A Cl atom (in Cl3MoO; bonded to Mo, and to Cu of the surface) of reacted MoOCl4 (split into Cl3MoO (on Cu) and Cl (on Cu)) on bare (111)-oriented copper surface (surface coverage 1.14 nm⁻²) was studied in PBEsol ΔSCF on r²SCAN+rVV10 geometries (remark: its lab check passed, but had no case like this; other products may be lower), where its EB(Cl 2p3/2) (EF = 0, calibrated to one experimental line) equals 198.46 eV. A Cl atom (bonded to Al; accepting 2 H bonds from O) of intact adsorbed AlCl on hydroxylated α-Al2O3(0001), with 15.3 bridging OH per nm² (coverage 0.73 per nm²) was studied in HSE06 ΔSCF on r²SCAN+rVV10 geometries (remark: its lab check passed, but had no case like this; partly dissociated, with a bond stretched by over 18%), where its Cl 2p3/2 BE (vs. E_vac of the adsorbate-free surface, one-point calibration to experiment) equals 201.49 eV. A Cl atom (bonded to Ru of the surface) of reacted SOCl2 (split into OS (on Ru) and 2 × Cl (on Ru)) on Ru(0001) slab with an ordered (2×2) overlayer of O adatoms in threefold hcp positions (¼ monolayer) (surface coverage 0.99 nm⁻²) was studied in PBEsol ΔSCF on r²SCAN+rVV10 geometries (remark: other products may be lower), where its EB(Cl 2p3/2) (EF = 0, calibrated to one experimental line) equals 197.15 eV. Within r²SCAN ΔSCF on r²SCAN+rVV10 geometries, a Cl atom (in CH3Cl2Si; bonded to Si, and to Ir of the surface) of reacted SiMeCl3 (split into CH3Cl2Si (on Ir) and Cl (on Ir)) on bare (111)-oriented iridium surface (surface coverage 0.98 nm⁻²) (remark: its lab check passed, but had no case like this; other products may be lower) is found to have an EB(Cl 2p3/2) (EF = 0, calibrated to one experimental line) of 198.81 eV. Within PBEsol ΔSCF on r²SCAN+rVV10 geometries, a Cl atom (in Cl3Hf; bonded to Hf; accepting an H bond from O; one of 3 alike) of the adsorbed product of the step O-H* + HfCl4 → O-HfCl3* + HCl on hydroxyl-covered MgO(111) bearing 13.1 bridge-bonded OH per nm² (surface coverage 1.09 nm⁻²) (remark: its lab check passed, but had no case like this; the product may have lower forms) is found to have a Cl 2p3/2 BE (vs. E_vac of the adsorbate-free surface, one-point calibration to experiment) of 201.38 eV. Within PBEsol ΔSCF on r²SCAN+rVV10 geometries, a Cl atom (bonded to Si; one of 2 alike) of intact adsorbed SiCl2 on bare RuAl(110) (coverage 1.00 per nm²) (remark: its lab check passed, but had no case like this; at best metastable, as a reacted form is lower) is found to have an EB(Cl 2p3/2) (EF = 0, calibrated to one experimental line) of 198.46 eV. A Cl atom (in Cl3HOTa; bonded to Ta) of the adsorbed product of the step O-TaCl4* + H2O → O-TaCl3(OH)* + HCl (earlier: TaCl5 binds at O-H and loses Cl as HCl) on InGaZnO4 (amorphous, 6.9 surface OH per nm²) (surface coverage 0.86 nm⁻²) was studied in r²SCAN ΔSCF on r²SCAN+rVV10 geometries (remark: its lab check passed, but had no case like this; one small patch, and a learned potential made the glass; the surface is metastable, as it has a lower form; the product may have lower forms), where its Cl 2p3/2 BE (vs. E_vac of the adsorbate-free surface, one-point calibration to experiment) equals 204.04 eV. A Cl atom (bonded to Hf, and to Al of the surface; one of 4 alike) of intact adsorbed HfCl4 on bare NiAl(110) (coverage 1.08 per nm²) was studied in r²SCAN ΔSCF on r²SCAN+rVV10 geometries (remark: its lab check passed, but had no case like this), where its EB(Cl 2p3/2) (EF = 0, calibrated to one experimental line) equals 198.78 eV. Within PBEsol ΔSCF on r²SCAN+rVV10 geometries, a Cl atom (in Cl4Ta; bonded to Ta; one of 2 alike) of the adsorbed product of the step O-H* + TaCl5 → O-TaCl4* + HCl on hydroxyl-covered monoclinic HfO2(001) with a bridging OH density of 7.6 × 10¹⁴ cm⁻² (surface coverage 0.95 nm⁻²) (remark: its lab check passed, but had no case like this; the product may have lower forms) is found to have a Cl 2p3/2 BE (vs. E_vac of the adsorbate-free surface, one-point calibration to experiment) of 203.81 eV. A Cl atom (in Cl3Ge; bonded to Ge; one of 2 alike) of reacted GeCl4 (split into Cl3Ge (on Co and Si) and Cl (on Co and Si)) on bare CoSi2(111) slab whose topmost trilayer is Si–Co–Si (surface coverage 0.91 nm⁻²) was studied in PBEsol ΔSCF on r²SCAN+rVV10 geometries (remark: its lab check passed, but had no case like this; other products may be lower), where its EB(Cl 2p3/2) (EF = 0, calibrated to one experimental line) equals 198.54 eV. Within HSE06 ΔSCF on r²SCAN+rVV10 geometries, a Cl atom (in Cl4HOSi2; bonded to Si; one of 4 alike) of the adsorbed product of the step O-Si(SiCl3)Cl2* + H2O → O-Si(SiCl3)Cl(OH)* + HCl (earlier: Si2Cl6 binds at O-H and loses Cl as HCl; SiCl3 = trichlorosilyl) on silanol-terminated SiO2 (α-cristobalite, (101) face) with 4.9 single ≡Si–OH sites per nm² (surface coverage 0.61 nm⁻²) (remark: its lab check passed, but had no case like this; the product may have lower forms) is found to have a Cl 2p3/2 BE (vs. E_vac of the adsorbate-free surface, one-point calibration to experiment) of 206.10 eV. Within HSE06 ΔSCF on r²SCAN+rVV10 geometries, a Cl atom (in ClH2Si; bonded to Si, and to Al of the surface) of reacted SiH2Cl2 (split into ClH2Si (on Al and N) and Cl (on Al)) on AlN(10-10) (clean surface) (surface coverage 1.08 nm⁻²) (remark: its lab check passed, but had no case like this; other products may be lower) is found to have a Cl 2p3/2 BE (vs. E_vac of the adsorbate-free surface, one-point calibration to experiment) of 204.97 eV.